{"formula": "LaFe2PN", "sg": "Cmcm", "xc": "DFT-PBEsol", "cell volume per atom [Å³/atom]": 13.1}
{"formula": "Mg3Ge2", "sg": "P43212", "case": "(1 0 0) face, 8.0 Å film", "xc": "TM", "remark": "doubtful: it includes the strain energy of another functional's geometry", "surface energy σ [J/m^2]": 0.82}
{"formula": "B2 YbZn", "sg": "Pm-3m", "case": "Au substituting for Zn, 1 in 16", "xc": "DFT-r2SCAN", "remark": "doubtful", "substitutional energy [eV]": -1.16}
{"formula": "Si8Ge5Sn3", "sg": "P1", "case": "neutral silicon monovacancy (VSi) (site 6 of 8), 32-atom cell, from the pure elements", "xc": "DFT-r2SCAN", "formation energy [eV]": 1.18}
{"formula": "NaLiMn2Cl6", "sg": "R3", "xc": "SCAN", "magnetic moment [μ_B/atom]": 1.00}
{"formula": "SrPd4Si4", "sg": "I4/m", "case": "(101) surface, 8.0 Å film", "xc": "DFT-r2SCAN", "electron work function [eV]": 4.49}
{"formula": "Ca2AgAuAs2", "case": "(11-20) film, about 9 Å thick, with Cu for the outermost Ag", "xc": "DFT-PBEsol", "ionization energy [eV]": 4.15}
{"formula": "ZrRuNiIn", "sg": "F-43m", "case": "(1 1 0) face, 4.5 Å film", "xc": "BEEF-vdW", "electron work function [eV]": 4.16}